With PET-OMat-S (machine-learned potential), we obtain for Hf3ZrSn2 (space group P-4m2) (-0.5% biaxial strain in the (001) plane) (remark: without LO-TO splitting) a highest phonon wavenumber at q = 0 (without LO–TO splitting) of 214 cm⁻¹.
With r2SCAN, we obtain for CsBaHgSb (space group F-43m) (remark: without LO-TO splitting) a highest phonon wavenumber at q = 0 (without LO–TO splitting) of 89 cm⁻¹.
With vdW-DF-C09, we obtain for LaPdRuY (space group F-43m) (remark: doubtful: it includes the strain energy of another functional's geometry) a formation energy of -0.47 eV atom⁻¹.
With HSE06+D3(BJ), we obtain for Ga2In2SSeTe2 (space group Pm) a mean atomic volume of 27.8 Å^3/atom.